Calculated properties

Si (space group Fd-3m), ordered alloy with C on 1 of 8 Si sites, neutral Si7C cell of symmetry P-43m, in tension along [111], other stresses relaxed / r2SCAN / separation of the silicon–carbon neighbours most extended by the load at 11.8% applied tensile strain: 2.402 Å / separation of the silicon–carbon neighbours most extended by the load at 12.5% applied tensile strain: 2.468 Å / separation of the silicon–carbon neighbours most extended by the load at 13.1% applied tensile strain: 2.540 Å / separation of the silicon–carbon neighbours most extended by the load at 13.8% applied tensile strain: 2.627 Å / separation of the silicon–carbon neighbours most extended by the load at 15% applied tensile strain: 2.862 Å
SiC (space group P63mc), 4H polytype, in compression along [10-10], other stresses relaxed / r2SCAN / bond distance r_Si–C (bond stretched most by the load, compressive strain 10%): 1.859 Å / bond distance r_Si–C (bond stretched most by the load, compressive strain 12%): 1.859 Å / bond distance r_Si–C (bond stretched most by the load, compressive strain 14%): 1.860 Å / bond distance r_Si–C (bond stretched most by the load, compressive strain 16%): 1.866 Å / bond distance r_Si–C (bond stretched most by the load, compressive strain 16.6%): 1.868 Å / bond distance r_Si–C (bond stretched most by the load, compressive strain 17.3%): 1.871 Å